1. monoclinic ZrO2 (space group P21/c), interstitial Mn: DD-RSH-CAM (remark: a lower state may be missing; less sure for a partly filled d or f shell; a charge may not be stable; this method missed its lab check) (−/3−) transition level below the conduction band 0.15 eV
2. one H substituting for O in amorphous In-Sn-Zn oxide (In:Sn:Zn = 1:1:1), average over sites: hybrid DFT (HSE06) (remark: a learned potential made the glass; not checked against measurements; the RPA puts such levels lower in energy; some of its traps are shallow in r2SCAN, and may ionise in a larger cell; at some sites another trap is over 1 eV lower) (+/−) transition level below the conduction band -0.90 eV, position of the +1/-1 charge-state transition below the conduction band bottom, once each charge state has taken any downhill hop -1.07 eV
3. amorphous gallium zinc oxide (1:1 Ga:Zn) with one O replaced by N, O site, d(O–Ga) = 1.85, 1.89 Å and d(O–Zn) = 2.12, 2.25 Å in the pristine structure: DFT (r2SCAN) (remark: a learned potential made the glass; not checked against measurements, and a related check on crystals missed; a single hole may be bound too weakly; one site in one model) (0/−) acceptor level below the conduction band 0.80 eV, acceptor ionization energy (0/−) 0.81 eV
4. a-Ga-Zn-O (Ga:Zn = 2:1) containing an O_i defect, at a site where it rests at charge 0 as a peroxide ion, with O bonded to Ga at 1.90 Å, and O bonded to Zn at 2.05 Å, Zn at 2.08 Å, Ga at 2.19 Å: HISS (remark: a learned potential made the glass; not checked against measurements, and a related check on crystals missed; a single hole may be bound too weakly; one site in one model; includes a lasting rearrangement of the glass) (0/−) acceptor level below the conduction band 1.41 eV, (−/2−) double acceptor level below the conduction band 1.99 eV, acceptor ionization energy (0/−) 2.71 eV, (−/2−) double acceptor level above the valence band 2.12 eV
5. interstitial O in amorphous In-Ga-Zn oxide (In:Ga:Zn = 2:1:3), at a site where it rests at charge 0 as a peroxide ion, with O bonded to Zn at 1.98 Å, Zn at 2.06 Å, Zn at 2.07 Å, and O bonded to Zn at 1.92 Å, In at 2.20 Å: DD-PBE0 (remark: a learned potential made the glass; not checked against measurements, and a related check on crystals missed; a single hole may be bound too weakly; one site in one model) (0/−) acceptor level below the conduction band 0.74 eV, (−/2−) double acceptor level below the conduction band 1.53 eV, acceptor ionization energy (0/−) 2.27 eV, (−/2−) double acceptor level above the valence band 1.49 eV
6. ferroelectric NbLiO3 (space group R3c, No. 161), B interstitial: hybrid DFT (HSE06) (remark: a lower state may be missing; a less sure level; the host's gap is unsure; this method missed its lab check) (3+/2+) triple donor level below the conduction band 0.90 eV
7. InAl7N8 (space group Cm), interstitial Si, an ordered alloy: hybrid DFT (HSE06) (remark: a lower state may be missing; not converged with the cell's size; the host's gap may be too narrow; this method missed its lab check) (0/−) acceptor level below the conduction band 0.93 eV
8. a-In-Ge-O (In:Ge = 5:1) containing an H_i defect, 155-atom model no. 1: HSE06 (relaxed in HSE06) (remark: a learned potential made the glass; not checked against measurements; the RPA puts such levels lower in energy) +1/-1 charge-state transition level measured downward from the CBM (each charge at its preferred site, non-hydride configurations excluded at -1) -1.15 eV, Ec − E(+1/-1), lowest-energy site for each charge state -0.65 eV
9. interstitial O in amorphous In-Ga-Zn oxide (In:Ga:Zn = 2:1:1), at a site where it rests at charge 0 as a peroxide ion, with O bonded to In at 2.12 Å, In at 2.22 Å, and O bonded to Zn at 2.01 Å, In at 2.16 Å: hybrid DFT (HSE06) (remark: a learned potential made the glass; not checked against measurements, and a related check on crystals missed; a single hole may be bound too weakly; one site in one model) (0/−) acceptor level below the conduction band -0.07 eV, (−/2−) double acceptor level below the conduction band 0.75 eV, (−/2−) double acceptor level above the valence band 1.50 eV
10. oxygen vacancy occupied by two hydrogen atoms in low-density amorphous InGaZnO4 (4.75 g/cm³), average over sites: DD-PBE0 (remark: a learned potential made the glass; not checked against measurements) (2+/0) transition level below the conduction band 0.51 eV
11. interstitial H in amorphous In-Mg oxide (In:Mg = 5:1), 145-atom sample no. 6: HSE06 (relaxed in HSE06) (remark: a learned potential made the glass; not checked against measurements; the RPA puts such levels lower in energy; the trap may ionise in a larger cell) Ec − E(+1/-1), lowest-energy site for each charge state -1.00 eV
12. chlorine substituting for oxygen in amorphous indium gallium zinc oxide (In:Ga:Zn = 2:3:1), average over sites: HISS (remark: a learned potential made the glass; not checked against measurements; some of its traps are shallow in r2SCAN, and may ionise in a larger cell) (+/−) transition level below the conduction band -0.28 eV